- non-crystalline Ga-Zn oxide of metal composition Ga:Zn = 1:1, Zn atom (bonded to 4 O; 3.84 Å from the defect) at an O vacancy (charge 0; the missing O was bonded to 3 Ga; nearest metals Ga at 1.5 Å, Ga at 1.9 Å, Ga at 2.1 Å, Zn at 3.2 Å and Zn at 3.6 Å): LAK on r2SCAN geometries (remark: such values missed their lab check; a learned potential made the glass; includes a lasting rearrangement of the glass; the sign means little, as η is near 1) quadrupole coupling C_Q of ⁶⁷Zn -29.0 MHz
- m-ZrO2, Li substituting for Zr, charge -1, atom: O with 1 O at 1.49 Å, 1 Li at 2.08 Å and 1 Zr at 2.17 Å, 2.1 Å from the defect: r2SCAN ΔSCF (remark: such values missed their lab check) core-level O 1s binding-energy shift (relative to the same site in the perfect crystal) 1.68 eV, core-level O 1s binding-energy shift (relative to the mean over O's sites in the perfect crystal) 1.45 eV, initial-state part of the O 1s shift (relative to the same site in the perfect crystal) 1.44 eV, final-state (screening) part of the O 1s shift (relative to the same site in the perfect crystal) 0.24 eV
- bare (111)-oriented rhodium surface, surface Rh atom (bonded to 9 Rh, and to 2 C of the adsorbate; 0.2 Å above the adsorbate-free surface's top heavy atom) beside intact adsorbed RuCp2, adsorbed at a surface density of 1.01 × 10¹⁴ per cm²: r2SCAN on r2SCAN+rVV10 geometries (remark: partly dissociated, with a bond stretched by over 18%; at best metastable, as a reacted form is lower) Bader charge of Rh (ground state) 0.07 e, Bader charge of Rh (with the core hole, counting its charge) -0.05 e
- zircon-type HfSiO4, Mn substituting for Hf, charge +2, spin 5/2, about Cs symmetry, nucleus: O with 1 Si at 1.63 Å and 2 Hf at 2.14 to 2.24 Å, 5.12 Å from the atom with the most spin, mean of 2 alike: PBEsol on HSE06 geometries isotropic ¹⁷O hyperfine coupling a -1.61 MHz, axial ¹⁷O hyperfine coupling b (A∥ = a + 2b) -2.65 MHz, quadrupole coupling eQVzz/h of ¹⁷O -2.06 MHz, net spin on the atom (in its Voronoi cell) 0.081 electrons
- non-crystalline Ga-Zn oxide of metal composition Ga:Zn = 2:1, Zn atom (bonded to 4 O; 3.72 Å from the defect) at interstitial H (charge +1; as a hydroxyl; nearest metals Ga at 2.3 Å, Ga at 2.4 Å, Ga at 2.6 Å, Zn at 2.6 Å and Zn at 3.0 Å): LAK on r2SCAN geometries (remark: such values missed their lab check; a learned potential made the glass) quadrupole coupling C_Q of ⁶⁷Zn 24.9 MHz
- an extra Cl atom in amorphous W64B20N16, in one cell, at the highest saddle of the easiest endless path, with nearby atoms W 2.22, W 2.27, W 2.31, W 2.44, N 2.53, N 2.55, W 2.57 Å away, without zero-point energy: RPBE on rescaled r2SCAN geometries (remark: not checked against measurements; a most stable site has a host atom moved to another place, and a lower one may have been missed; an unconverged hop may be higher; for H in metallic glasses such barriers are mostly above the measured ones; a learned potential made the glass) activation energy of diffusion 4.80 eV
- a bilayer of SnSSe (S-Sn-Se from the bottom) on SnSe2 sliding from AbC AcB to AbC BaC stacking, sites lettered from the bottom, anions in capitals, strained to a common lattice: optB86b-vdW (remark: not checked against measurements) lattice constant 3.789 Å, change in the electrostatic potential step (vacuum above minus below) -80.4 mV, switchable 2D polarization (half the magnitude of the change in the vertical dipole per area) 0.356 pC/m
- transfer of one iodine atom from AlI3* to the surface, leaving AlI2*, on NiAl(110) (Al/Ni-terminated, 3.2 preadsorbed PF3/nm²), cell cross-section 0.94 nm^2: optB88-vdW//rev-vdW-DF2 (remark: the same calculation in rev-vdW-DF2 missed its lab check on clean surfaces' barriers; the saddle has no imaginary mode on a rigid slab; the layer rearranges into a higher form than its reference, and a lower one may exist; any barrier to entering the layer is left out; an earlier saddle may be higher) energy of the transition state relative to the gas-phase reactant -1.28 eV